Simulation summary

HSE06-D3(BJ)//r2SCAN+rVV10 run on α-cristobalite SiO₂(101) with 4.9 Q3 silanols (single Si-OH) per nm², reaction O-GaMe2* + O3 → O-GaMe(OOOMe)* (oxidant's insertion; following O-H* + GaMe3 → O-GaMe2* + CH4; the grafted Ga is bonded to one O and one OH of the surface), 1.63 nm² surface cell (remark: not checked against measurements) finished: reaction energy with the separated reactants as the zero of energy, to the product = -2.97 eV, energy of reaction from isolated reactants to product, at the best site identified = -3.09 eV
optB88-vdW//rev-vdW-DF2 run on adsorbed CH₃CCHCCH₂ splitting into adsorbed CH₂CCH and CH₃C on θ-CuAl₂(101) (Al/Cu-terminated) (remark: not checked against measurements) finished: ΔE_rxn (species adsorbed separately) = 0.72 eV
RPBE//rev-vdW-DF2 run on reaction Ti(CH3CH(CH3)O)* → Ti(CH3C(CH3)O)* + H* on Si/Ti-terminated C54-TiSi2(131) (axes a < b < c) (remark: this method puts whole depositions too far uphill) finished: ΔE_rxn (species adsorbed separately) = 0.37 eV
rev-vdW-DF2 run on the reaction Al(CH3CH(CH2)CH3)(CH2CHCH2)* → Al(CH3CH(CH2)CH3)* + CH2CHCH2* on Al-terminated Ni2Al3(10-11) (remark: this method puts whole depositions too far uphill) finished: ΔE_rxn (species adsorbed separately) = -0.64 eV
optB88-vdW//rev-vdW-DF2 run on the reaction CH3C* → CH3* + C* on Co/Si-terminated CoSi2(110) (remark: not checked against measurements) finished: ΔE_rxn (species adsorbed separately) = 0.72 eV
r2SCAN+rVV10//rev-vdW-DF2 run on decomposition of surface-bound HCOOH to surface-bound HCOO and H on Ru(101̄5) with 8.9 coadsorbed CO per nm², surface cell area 1.35 nm² (remark: not checked against measurements; the layer rearranges into a higher form than its reference, and a lower one may exist; the search may have missed a lower arrangement of the layer) finished: ΔE_rxn (species adsorbed separately) = -0.49 eV
rev-vdW-DF2 run on adsorbed Si₃H₈ → adsorbed SiH₃SiHSiH₃ + adsorbed H on Co/Si-terminated CoSi(100) bearing 1.3 iPr-amd ligands per nm², 1.56 nm² cell, iPr-amd: N,N'-diisopropylacetamidinate (remark: not checked against measurements; an adsorbate has partly split; an adsorbed state may be short-lived; it may split as it lands) finished: ΔE_rxn (species adsorbed separately) = 0.15 eV
r2SCAN+rVV10//rev-vdW-DF2 run on surface reaction SiH₂CH₃* → CH₃* + SiH₂* on tetragonal MoSi₂(110) (Mo/Si termination) (remark: not checked against measurements) finished: ΔE_rxn (species adsorbed separately) = 0.14 eV
RPBE//rev-vdW-DF2 run on elementary step C₂H₅* + O* → CH₃CH* + OH* on Ir(100) (remark: not checked against measurements) finished: ΔE_rxn (species adsorbed separately) = -0.44 eV
rev-vdW-DF2 run on AlH(CH₃O)* → AlH* + CH₃O* on D0₂₃ ZrAl₃(110) (Al-terminated) (remark: this method puts whole depositions too far uphill) finished: ΔE_rxn (species adsorbed separately) = 0.15 eV
r2SCAN+rVV10 run on bare (001) surface of monoclinic WO₃, reaction InMe3 → InMe2* + Me* (dissociative adsorption), 1.08 nm² surface cell (remark: not checked against measurements) finished: reaction energy with the separated reactants as the zero of energy, to the product = -0.87 eV
optB88-vdW//rev-vdW-DF2 run on COOH(ads) → CO(ads) + OH(ads) on mixed-terminated (Al/Ru) RuAl(110) (remark: not checked against measurements) finished: ΔE_rxn (species adsorbed separately) = -1.35 eV